With RPA, on RPBE's structures, we obtain for the (1 0 0) face of osmium gallium silicide Os2Ga5Si (Pnnm, No. 58) (sites: 1) a ΔE_S* (RPA) of -1.72 eV.